Calculated properties

Calculations on AsH$_3$ adsorbed on the bare (111) facet of Pt (intact molecule, surface coverage 0.94 nm^-2) with r2SCAN+rVV10 (remark: at best metastable, as a reacted form is lower in r2SCAN+rVV10) yield a d$_{min}$(As_ads-Pt_surf) of 2.33 Å and a largest Δr(As–H) upon adsorption of -0.016 Å.